Formula, Space group, Case, Theory, Density of electronic states g(E) within roughly 0.4 eV on either side of the Fermi level [states/eV per atom]
Ta4Cr3, "Cmmm, No. 65", "Ta-site Nb (15-fold site), sublattice concentration 1/16", r2SCAN, 0.766
Au2Ag5Zn4, "C2/m, No. 12", "Zn-site Ga (next to 7 Ag, 2 Au and 3 Zn), sublattice concentration 1/12", HSE06, 0.201
MgIn9Ga2, "P4/mmm, No. 123", "Ga-site Zn, sublattice concentration 1/4", r2SCAN+D3(BJ), 0.384
Ti2C, I41/amd, "V substituting for Ti, 1 in 16", r2SCAN+SOC, 0.515